Within r2SCAN+rVV10, CO on the bare dimer-reconstructed (100) surface of diamond, (2×1) with symmetric dimers (adsorbed without dissociation, 0.99/nm²) (remark: a lower magnetic state wasn't used) is found to have a shortest bond from adsorbed C to substrate C of 1.49 Å and a maximum change in C–O bond length upon adsorption of 0.056 Å.